Simulation summary

* Sn4Hf5 [P63/mcm]: DFT (r2SCAN) rms displacement along one axis at 0 K (Hf) 0.032 Å, rms displacement along one axis at 0 K (Sn) 0.034 Å
* CuMnO2 [C2/m]: r²SCAN+U rms displacement along one axis at 0 K (Cu) 0.050 Å, rms displacement along one axis at 0 K (Mn) 0.039 Å, rms displacement along one axis at 0 K (O) 0.054 Å
* V2(PO4)3 [P-1]: r²SCAN+U rms displacement along one axis at 0 K (V) 0.038 Å, rms displacement along one axis at 0 K (P) 0.040 Å, rms displacement along one axis at 0 K (O) 0.060 Å
* NbO2 [C2/m]: DFT (r2SCAN) rms displacement along one axis at 0 K (Nb) 0.032 Å, rms displacement along one axis at 0 K (O) 0.057 Å
* HfTiN2 [I41/amd]: DFT (r2SCAN) rms displacement along one axis at 0 K (Hf) 0.026 Å, rms displacement along one axis at 0 K (Ti) 0.042 Å, rms displacement along one axis at 0 K (N) 0.050 Å
* scheelite-type CaMoO4 [I41/a]: DFT (r2SCAN) rms displacement along one axis at 0 K (Ca) 0.048 Å, rms displacement along one axis at 0 K (Mo) 0.035 Å, rms displacement along one axis at 0 K (O) 0.060 Å
* Tl3AsS4 fangite: r²SCAN+rVV10 rms displacement along one axis at 0 K (Tl) 0.048 Å, rms displacement along one axis at 0 K (As) 0.044 Å, rms displacement along one axis at 0 K (S) 0.062 Å
* Cs3OCl [Pnma]: r²SCAN+rVV10 rms displacement along one axis at 0 K (Cs) 0.050 Å, rms displacement along one axis at 0 K (O) 0.080 Å, rms displacement along one axis at 0 K (Cl) 0.071 Å
* Ti2NiO5 [Cmcm]: r²SCAN+U rms displacement along one axis at 0 K (Ni) 0.040 Å, rms displacement along one axis at 0 K (Ti) 0.039 Å, rms displacement along one axis at 0 K (O) 0.056 Å
* Rh3ScC [Pm-3m]: DFT (r2SCAN) rms displacement along one axis at 0 K (Sc) 0.046 Å, rms displacement along one axis at 0 K (Rh) 0.037 Å, rms displacement along one axis at 0 K (C) 0.056 Å
* Ni3P-type Ta3Ge: DFT (r2SCAN) rms displacement along one axis at 0 K (Ta) 0.029 Å, rms displacement along one axis at 0 K (Ge) 0.035 Å
* BaCl2·2H2O [P21/c]: DFT (r2SCAN) rms displacement along one axis at 0 K (Ba) 0.044 Å, rms displacement along one axis at 0 K (O) 0.076 Å, rms displacement along one axis at 0 K (H) 0.150 Å, rms displacement along one axis at 0 K (Cl) 0.065 Å
* Fe3PtN [Pm-3m]: DFT (r2SCAN) rms displacement along one axis at 0 K (Fe) 0.045 Å, rms displacement along one axis at 0 K (Pt) 0.033 Å, rms displacement along one axis at 0 K (N) 0.054 Å
* SnCoTeO6 [P-31c]: r²SCAN+U rms displacement along one axis at 0 K (Co) 0.043 Å, rms displacement along one axis at 0 K (Sn) 0.032 Å, rms displacement along one axis at 0 K (Te) 0.028 Å, rms displacement along one axis at 0 K (O) 0.053 Å
* CdCu2SiS4 [I-42m]: DFT (r2SCAN) rms displacement along one axis at 0 K (Cu) 0.054 Å, rms displacement along one axis at 0 K (Cd) 0.046 Å, rms displacement along one axis at 0 K (Si) 0.047 Å, rms displacement along one axis at 0 K (S) 0.050 Å
* IrMgSr3O6 [R-3c]: DFT (r2SCAN) rms displacement along one axis at 0 K (Sr) 0.038 Å, rms displacement along one axis at 0 K (Mg) 0.052 Å, rms displacement along one axis at 0 K (Ir) 0.026 Å, rms displacement along one axis at 0 K (O) 0.057 Å
* Nd4Si2O7Se3 [I41/amd]: DFT (r2SCAN) rms displacement along one axis at 0 K (Nd) 0.034 Å, rms displacement along one axis at 0 K (Si) 0.041 Å, rms displacement along one axis at 0 K (O) 0.056 Å, rms displacement along one axis at 0 K (Se) 0.043 Å
* MoNbMg2O6 [R3]: r²SCAN+U rms displacement along one axis at 0 K (Mg) 0.051 Å, rms displacement along one axis at 0 K (Nb) 0.031 Å, rms displacement along one axis at 0 K (Mo) 0.031 Å, rms displacement along one axis at 0 K (O) 0.054 Å
* CoSrOSe [P63mc]: DFT (r2SCAN) rms displacement along one axis at 0 K (Sr) 0.042 Å, rms displacement along one axis at 0 K (Co) 0.046 Å, rms displacement along one axis at 0 K (O) 0.060 Å, rms displacement along one axis at 0 K (Se) 0.042 Å
* AlCaLiN2 [P21/c]: DFT (r2SCAN) rms displacement along one axis at 0 K (Li) 0.078 Å, rms displacement along one axis at 0 K (Ca) 0.046 Å, rms displacement along one axis at 0 K (Al) 0.043 Å, rms displacement along one axis at 0 K (N) 0.053 Å
* GaI3O9 [P63]: DFT (r2SCAN) rms displacement along one axis at 0 K (Ga) 0.040 Å, rms displacement along one axis at 0 K (I) 0.036 Å, rms displacement along one axis at 0 K (O) 0.063 Å
* C6H14Cl4N4 [Pnnm]: r²SCAN+rVV10 rms displacement along one axis at 0 K (C) 0.061 Å, rms displacement along one axis at 0 K (H) 0.136 Å, rms displacement along one axis at 0 K (N) 0.065 Å, rms displacement along one axis at 0 K (Cl) 0.067 Å
* ordered Sn0.75Ge0.25O2 [Immm]: DFT (r2SCAN) rms displacement along one axis at 0 K (Sn) 0.029 Å, rms displacement along one axis at 0 K (Ge) 0.033 Å, rms displacement along one axis at 0 K (O) 0.052 Å
* PrKF4 [Pnma]: DFT (r2SCAN) rms displacement along one axis at 0 K (K) 0.058 Å, rms displacement along one axis at 0 K (Pr) 0.032 Å, rms displacement along one axis at 0 K (F) 0.062 Å